Calculated properties

Q: What does r2SCAN+rVV10 give for the rutile phase of TiO2 (P42/mnm phase, (110) film, biaxial strain of 0%) (remark: not checked against measurements)?
A: The mean distance between titanium and its coordinating neighbours is 1.954 Å, the shortest Ti–ligand distance is 1.945 Å, the effective coordination number of Ti is 6, the maximum displacement of titanium atoms from their ideal sites is 0.00 Å and the maximum displacement of oxygen atoms from their ideal sites is 0.00 Å.